Calculated properties

- amorphous In-Ga oxide (In:Ga = 1:1), In atom (bonded to 5 O and 1 H; to 6 O without the defect; 2.14 Å from the defect) at an O vacancy holding one H (charge -1; as H on metal; the missing O was bonded to 3 In and 1 Ga; nearest metals Ga at 1.5 Å, In at 2.4 Å, In at 2.4 Å, In at 2.5 Å and Ga at 3.6 Å): r2SCAN (remark: such values missed their lab check, which had only other elements; a learned potential made the glass; it may ionize in a larger cell; metals trap two of the electrons, and in HSE06 such forms are almost never as stable as charge +1) ¹¹⁵In NQCC (C_Q) -461 MHz, electric field gradient asymmetry parameter 0.20
- non-crystalline In-Ga oxide of metal composition In:Ga = 2:1, In atom (bonded to 7 O at 2.10 to 2.44 Å), pristine, quenched model 8: r2SCAN with semicore states (remark: such values missed their lab check, which had only other elements; a learned potential made the glass) ¹¹⁵In NQCC (C_Q) 186 MHz
- amorphous In-Zn oxide (In:Zn = 2:1), In atom (bonded to 5 O; 3.76 Å from the defect) at an O vacancy holding two H (charge +2; as one H on metal and a hydroxyl; the missing O was bonded to 4 In; nearest metals In at 1.9 Å, In at 2.4 Å, In at 2.5 Å, In at 2.9 Å and Zn at 3.5 Å): LAK on r2SCAN geometries (remark: such values missed their lab check, which had only other elements; a learned potential made the glass) ¹¹⁵In NQCC (C_Q) 290 MHz
- a-InGaZnO (In:Ga:Zn = 3:1:2), In atom (bonded to 6 O; 3.34 Å from the defect) at an O vacancy with one H 2.3 Å away (charge -1; as H on metal; the missing O was bonded to 3 In and 1 Ga; the metals nearest to the vacant site are Ga at 1.8 Å, In at 2.1 Å, In at 2.3 Å, In at 2.7 Å and Zn at 3.0 Å): LAK on r2SCAN geometries (remark: such values missed their lab check, which had only other elements; a learned potential made the glass; the structure isn't a minimum in HSE06; it may ionize in a larger cell; metals trap two of the electrons, and in HSE06 such forms are almost never as stable as charge +1) ¹¹⁵In NQCC (C_Q) -308 MHz
- amorphous In-Zn oxide (In:Zn = 5:1), In atom (bonded to 6 O at 2.07 to 2.36 Å), defect-free, quenched sample 4: r2SCAN with semicore states (remark: such values missed their lab check, which had only other elements; a learned potential made the glass) ¹¹⁵In NQCC (C_Q) -246 MHz
- non-crystalline In-Zn oxide of metal composition In:Zn = 1:5, In atom (bonded to 6 O at 2.13 to 2.29 Å), pristine, quenched model 5: LAK on r2SCAN geometries (remark: such values missed their lab check, which had only other elements; a learned potential made the glass) ¹¹⁵In NQCC (C_Q) 163 MHz
- a-InGaZnO (In:Ga:Zn = 2:1:3), In atom (with a share of the trapped electrons; neighbours O at 2.10, 2.30, 2.30, 2.39 and 2.43 Å; nearest metal In at 2.73 Å; 1.76 Å from the defect) at an O vacancy with one H 2.2 Å away (charge -1; as H on metal; the missing O was bonded to 1 Ga and 2 Zn; the metals nearest to the vacant site are In at 1.6 Å, In at 1.8 Å, Ga at 2.5 Å, Zn at 2.6 Å and Zn at 3.2 Å): LAK on r2SCAN geometries (remark: such values missed their lab check, which had only other elements; a learned potential made the glass; the structure isn't a minimum in HSE06; metals trap two of the electrons, and in HSE06 such forms are almost never as stable as charge +1; includes a lasting rearrangement of the glass) ¹¹⁵In NQCC (C_Q) -441 MHz, electric field gradient asymmetry parameter 0.26
- a-In2O3, In atom (bonded to 5 O; to 4 O without the defect; 2.89 Å from the defect) at interstitial H (charge -1; as a hydroxyl; nearest metals In at 2.4 Å, In at 2.6 Å, In at 2.6 Å, In at 2.9 Å and In at 2.9 Å): HSE06 on r2SCAN geometries (remark: such values missed their lab check, which had only other elements; a learned potential made the glass; it may ionize in a larger cell; metals trap two of the electrons, and in HSE06 such forms are almost never as stable as charge +1; includes a lasting rearrangement of the glass) ¹¹⁵In NQCC (C_Q) -241 MHz
- non-crystalline In-Ga oxide of metal composition In:Ga = 3:1, In atom (with a share of the trapped electrons; neighbours O at 2.19, 2.24, 2.27, 2.58 and 2.64 Å; nearest metal In at 3.08 Å; 1.48 Å from the defect) at an O vacancy (charge 0; the missing O was bonded to 3 In and 1 Ga; nearest metals In at 1.5 Å, In at 2.4 Å, Ga at 2.5 Å, In at 2.6 Å and In at 2.8 Å): LAK on r2SCAN geometries (remark: such values missed their lab check, which had only other elements; a learned potential made the glass; it may ionize in a larger cell; includes a lasting rearrangement of the glass) ¹¹⁵In NQCC (C_Q) 242 MHz, electric field gradient asymmetry parameter 0.57
- amorphous In-Zn oxide (In:Zn = 1:2), In atom (bonded to 6 O; 3.40 Å from the defect) at an O vacancy holding one H (charge -1; as H on metal; the missing O was bonded to 4 Zn; nearest metals Zn at 1.6 Å, Zn at 1.6 Å, Zn at 1.8 Å, Zn at 2.1 Å and Zn at 3.3 Å): HSE06 on r2SCAN geometries (remark: such values missed their lab check, which had only other elements; a learned potential made the glass; it may ionize in a larger cell; metals trap two of the electrons, and in HSE06 such forms are almost never as stable as charge +1) ¹¹⁵In NQCC (C_Q) -66 MHz
- a-InGaZnO (In:Ga:Zn = 10:1:1), In atom (with a share of the trapped electrons; neighbours O at 2.07, 2.15 and 2.34 Å; H at 2.00 Å; nearest metal In at 2.92 Å; 1.66 Å from the defect) at an O vacancy with one H 2.1 Å away (charge -1; as H on metal; the missing O was bonded to 3 In and 1 Zn; the metals nearest to the vacant site are In at 1.6 Å, In at 1.8 Å, Zn at 2.4 Å, In at 2.8 Å and In at 3.5 Å): LAK on r2SCAN geometries (remark: such values missed their lab check, which had only other elements; a learned potential made the glass; it may ionize in a larger cell; metals trap two of the electrons, and in HSE06 such forms are almost never as stable as charge +1) ¹¹⁵In NQCC (C_Q) -196 MHz, electric field gradient asymmetry parameter 0.53
- non-crystalline In-Ga oxide of metal composition In:Ga = 1:5, In atom (bonded to 5 O and 1 H; to 6 O without the defect; 1.86 Å from the defect) at an O vacancy holding one H (charge -1; as H on metal; the missing O was bonded to 1 In and 2 Ga; nearest metals Ga at 1.3 Å, Ga at 1.8 Å, In at 2.4 Å, Ga at 3.1 Å and Ga at 3.6 Å): HSE06 on r2SCAN geometries (remark: such values missed their lab check, which had only other elements; a learned potential made the glass; the structure isn't a minimum in HSE06; it may ionize in a larger cell; metals trap two of the electrons, and in HSE06 such forms are almost never as stable as charge +1; the sign means little, as η is near 1) ¹¹⁵In NQCC (C_Q) -219 MHz